DFT results

With r2SCAN, we obtain for ZnTiF$_6$ (zinc fluorotitanate) (R$\bar{3}$) a volume of 12.9 Å³/atom.
With HSE06, we obtain for PdCl$_2$ (palladous chloride) (R$\bar{3}$) a calculated least direct gap of 2.74 eV.